## BaIr2P2 in C2/c
r2SCAN results
optical reflectivity R at 450 nm: 38 %
optical reflectivity R at 550 nm: 41 %
optical reflectivity R at 633 nm: 48 %
optical reflectivity R at 650 nm: 48 %

## CsNiIrF6 in Imma
r²SCAN+U results
effective hole mass parallel to b: 2.1 m_0

## La6SnGe in P4/mmm
r2SCAN results
net magnetization: 0.06 μB per atom

## U2ReSi3 in P6_3/mmc
r2SCAN results
shortest U–U distance: 2.53 angstrom
NN Re–Si separation: 2.55 angstrom

## Zr2Ag in I4/mmm
r2SCAN results
lightness (L*): 80
CIELAB a*: 1
CIE 1976 b* coordinate: -4
C* value in CIELAB color space: 4

## Ba8Pd3Au2 in Cmmm
r2SCAN results
⟨V_Bader⟩(Ba): 33.2 Å3
⟨V_Bader⟩(Pd): 39.3 Å3
⟨V_Bader⟩(Au): 49.3 Å3

## GaAl3O6 in R-3
r2SCAN results
2p-projected electron count per O site in the occupied bands: 5.1
DOS-weighted average of E − E_VBM over occupied O 2p states: -2.45 eV

## Sc4Pd3Ga16 in P4/mmm
r2SCAN results
plasma frequency ωp: 3.53 eV
√⟨v_F²⟩: 6.02 ×10⁵ m/s
bulk resistivity × electron mean free path: 25.0 ×10⁻¹⁶ Ω m²
lowest plasma frequency ωp: 2.63 eV
maximum plasma frequency: 3.91 eV
electrical resistivity times electron mean free path (ρ·λ) for transport along the best axis: 20.7 ×10⁻¹⁶ Ω m²

## TlMgScCl6 in P-31c
r²SCAN+rVV10 results
NN Sc–Cl separation: 2.49 angstrom
NN Mg–Cl separation: 2.50 angstrom
NN Tl–Cl separation: 3.15 angstrom

## Rh2TiIn in I4/mmm
r2SCAN results
bare Drude plasma energy: 4.30 eV
smallest eigenvalue of the unscreened plasma frequency tensor: 1.63 eV
lowest plasmon energy: 12.73 eV
percentage of solar radiation absorbed by an opaque slab: 44 %
VLT (10 nm film): 19 %
hyperbolic bandwidth: 0.67 eV

## AgHgSeCl in Pbam
r²SCAN+rVV10 results
energy above the convex hull: 14 meV per atom
crystal binding energy relative to isolated atoms: 2.45 eV/atom
density: 6.81 g/cm3
formation energy per atom including spin-orbit coupling: -0.471 eV/atom

## TiAgZn2 in Fm-3m
r2SCAN results
bare Drude plasma energy: 2.77 eV
lowest plasmon energy: 12.66 eV
percentage of solar radiation absorbed by an opaque slab: 49 %
VLT (10 nm film): 30 %
mean ε2 over 800–2500 nm (interband only, no Drude term): 30

## B2 ScCo
r2SCAN results
NN Sc–Co separation: 2.72 angstrom

## Y5SbTe4 in I4/mmm
r²SCAN+rVV10 results
remark: metallic, and in good metals electrons carry most of the heat
bulk-to-shear modulus ratio: 2.33
vl: 4.08 km/s
transverse wave speed cT: 2.13 km/s
mean sound speed: 2.38 km/s
Debye temperature (ΘD): 231 K
glass limit of κ_lat: 0.49 W/mK

## TiCuZnIn in Pmmm
r2SCAN results
g(EF): 0.39 per eV per atom

## CaAl2SiO6 in C2
r2SCAN results
electron density-of-states effective mass: 0.45 m_0
300 K effective density of conduction-band states NC: 7.7e+18 cm^-3
energy of the next conduction band above the lowest one: 1.87 eV
hole mass: 20 m_0
valence-band density-of-states effective mass: 19 m_0
valence-band effective DOS at room temperature: 2.1e+21 cm^-3